Q: What does B3LYP-D4/C-PCM give for the first transition state in the aqueous oxidation of the Si-Ge bond of SiH2(OH)-GeH3 (a cluster model of SiGe) by H2O2 with F⁻ (3 further explicit waters, etchant at 1 mol/L, its parts already together, multistep oxidation; at this point: Si-O forms and H transfer)?
A: The Si-Ge distance (bond to the leaving group) is 2.407 Å, the magnitude of the imaginary frequency is 73 cm-1, the Si-O distance (forming bond) is 2.117 Å and the angle between the forming bond and the bond to the leaving group is 84 degrees.

Q: What does r2SCAN give for an O atom (bonded to 3 Ga; 1.81 Å from the defect) at interstitial H (charge +1; as a hydroxyl; nearest metals Ga at 2.4 Å, Ga at 2.5 Å, Ga at 2.8 Å, Ga at 3.0 Å and Ga at 3.1 Å) in a-Ga2O3 (remark: such values missed their lab check; a learned potential made the glass; includes a lasting rearrangement of the glass)?
A: The quadrupole coupling C_Q of ¹⁷O is -4.46 MHz and the field-gradient asymmetry η is 0.89.

Q: What does ωB97M(2) with measured sublimation enthalpies and rev-vdW-DF2's formation energy of the solid give for Nb(CH3O)5(gas) + 2 SiCl4(gas) + (3/2) H2(gas) → NbSi2(solid) + 5 HCHO(gas) + 8 HCl(gas) (remark: the same calculation in ωB97M-V missed its lab check)?
A: The reaction enthalpy at 298 K is 12.05 eV.

Task: estimate the HISS result for an O vacancy with added H near the interface of Al-doped HfO2/SiO2 on Si(001) (0.5 Å into the amorphous SiO2 from interface 2, the first interface of SiO2 with HfO2) (remark: one site in one model; includes a wider rearrangement of the stack; not checked against measurements).
Answer: passivation reaction energy (negative if exothermic) exchanging atoms with H2 molecules (Fermi level at mid-gap of Si) -0.05 eV

Q: What does rev-vdW-DF2 give for CH3OH adsorbed on Ir(211) precovered with hexafluoroacetylacetonate at 1.6 per nm² (1.82 nm² cell, hfac: hexafluoroacetylacetonate)?
A: The C-H bond length within the adsorbate is 1.10 Å.

Task: estimate the r2SCAN result for a Ga atom (bonded to 5 O; 4.00 Å from the defect) at an O vacancy (charge 0; the missing O was bonded to 1 In and 2 Ga; nearest metals In at 1.8 Å, Ga at 1.8 Å, Ga at 2.7 Å, Ga at 3.0 Å and In at 3.6 Å) in amorphous indium-gallium oxide (2:1 In:Ga) (remark: not checked against measurements; a learned potential made the glass; the structure isn't a minimum in HSE06; it may ionize in a larger cell; with the core hole its sign may differ).
Answer: initial-state Ga 1s binding-energy shift (relative to its element's mean in the defect-free film) 0.01 eV and initial-state Ga 1s binding-energy shift (relative to the same atom without the defect) -0.04 eV

Q: What does PBEsol give for the step along [0-11] (that of faces tilted towards (100)) on the (211) surface of tungsten [No. 229] (10-fold coordinated W atom (neighbors within 3.28 Å) on the stepped (833) surface with 10.0 Å wide terraces and unreconstructed single-layer steps)?
A: The outward displacement from the bulk site (normal to the vicinal surface) is -0.09 Å, the mean change in its bond lengths from the bulk is -1.3 % and the centre of its occupied d states (relative to the Fermi level) is -2.28 eV.

Task: estimate the HISS result for interstitial O near the interface of amorphous ZrO2 on amorphous SiO2 (0.8 Å into the amorphous ZrO2 from interface 1, bonded to 2 O at charge +2, bonded to 3 Zr at charge -2, Fermi level at the VBM of amorphous ZrO2, against O2 molecules) (remark: one site in one model; its depth differs with its charge; not checked against measurements).
Answer: formation energy (charge +1) -0.53 eV

Task: estimate the B2GP-PLYP-D3(BJ)//ωB97X-D3(BJ) result for the gas-phase dissociative electron attachment e⁻ + BCpMe2 → BCpMe + CH3⁻ (remark: not checked against measurements).
Answer: thermochemical threshold energy at 0 K 4.14 eV

Task: estimate the rev-vdW-DF2 result for Ni(CO)3 adsorbed on Si-terminated NiSi2(111) precovered with 15.6 Ni per nm² (1.15 nm² cell).
Answer: shortest bond from adsorbate Ni to surface Si 2.34 Å, shortest bond from adsorbate Ni to surface Ni 2.46 Å, shortest bond from adsorbate C to surface Ni 1.85 Å, Ni-C bond length within the adsorbate 1.95 Å and C-O bond length within the adsorbate 1.17 Å

Q: What does DD-PBE0 on HSE06 geometries give for Hf_Al-Ca_Al in aluminum nitride (charge -1, spin 1/2, about C1 symmetry, nucleus: Al with 4 N at 1.80 to 1.91 Å, 5.44 Å from the atom with the most spin) (remark: the isotropic part lacks core polarization)?
A: The isotropic ²⁷Al hyperfine coupling a is 29.8 MHz and the axial ²⁷Al hyperfine coupling b (A∥ = a + 2b) is 1.21 MHz.

Q: What does CCSD(T)//ωB97X-D3(BJ) give for electron-impact ion-pair formation from gas-phase CHF2CF2CHF2 giving CHF2CFCHF2⁺ and F⁻ (parent molecule: 1,1,2,2,3,3-hexafluoropropane) (remark: not checked against measurements)?
A: The thermochemical threshold energy at 0 K is 11.11 eV.